{"compound": "rutile titanium dioxide", "measured": "smallest direct gap 3.2 eV (rutile)", "method": "PBEsol", "calculated direct band gap [eV]": 1.831}
{"compound": "OsPb", "space_group": "P213", "method": "PBEsol", "longitudinal wave velocity of the polycrystalline aggregate [km s⁻¹]": 3.371, "speed of sound (shear waves, polycrystal) [km s⁻¹]": 1.333, "elastic Debye temperature θD [K]": 169.7}
{"compound": "monoclinic ordered IrGe0.25Si0.75", "space_group": "Pm, no. 6", "method": "LAK", "mean density of states in a window of roughly ±0.2 eV centred on EF [states/eV per atom]": 0.458}
{"compound": "tetragonal Pt3CoGe2Si2", "space_group": "P4mm, no. 99", "method": "PET-OMat-S (machine-learned potential)", "atomic volume [Å3/atom]": 15}
{"compound": "tetragonal ordered In0.5Al0.5Sb", "space_group": "P-4m2, no. 115", "system": "(110) biaxial strain, ε∥ = +2%, ε⊥ = 0", "method": "B3LYP", "calculated direct band gap [eV]": 1.262}
{"compound": "rhombohedral ordered Ta0.5Nb0.5C", "space_group": "R-3m, no. 166", "method": "PBE", "mean density of states in a window of roughly ±0.2 eV centred on EF [states/eV per atom]": 0.350, "average band velocity magnitude at EF [10⁵ m/s]": 7.312}
{"compound": "orthorhombic AlPtCo2", "space_group": "Pmmm, no. 47", "system": "(100) in-plane biaxial strain of -1.6%", "method": "PBE", "mean density of states in a window of roughly ±0.2 eV centred on EF [states/eV per atom]": 1.145, "average band velocity magnitude at EF [10⁵ m/s]": 2.324, "DOS spin polarization near EF [%]": -64.66, "largest local spin magnetic moment μ_spin [μ_B]": 1.179}
{"compound": "orthorhombic Ru2Si", "space_group": "Pnma, no. 62", "measured": "density 9.75 g/cm³ (orthorhombic)", "method": "r²SCAN", "a-axis length [Å]": 5.264, "lattice constant b [Å]": 4.007, "c-axis length [Å]": 7.388, "crystal density [g cm⁻³]": 9.814, "mean nearest-neighbour distance [Å]": 2.443, "distance from ruthenium to the closest atom in its first coordination shell [Å]": 2.440}
{"compound": "HfVN2", "space_group": "P4/mmm", "method": "r²SCAN", "remark": "not the ground state", "mean density of states in a window of roughly ±0.2 eV centred on EF [states/eV per atom]": 0.341, "average band velocity magnitude at EF [10⁵ m/s]": 4.714, "DOS spin polarization near EF [%]": 44.79, "largest local spin magnetic moment μ_spin [μ_B]": 1.877}
{"compound": "rhombohedral Zn3Cu2O5", "space_group": "R3m, no. 160", "method": "SevenNet-0 (machine-learned potential)", "frequency of the lowest Γ-point optical mode (negative values denote imaginary frequencies) [cm⁻¹]": 41.83}
{"compound": "trigonal Ca2AsCl", "space_group": "P3m1, no. 156", "method": "PET-MAD-S 1.6 (machine-learned potential)", "atomic volume [Å3/atom]": 30}
{"compound": "monoclinic GeSi2C2Sn", "space_group": "Cm, no. 8", "method": "optB88-vdW", "atomic volume [Å3/atom]": 16}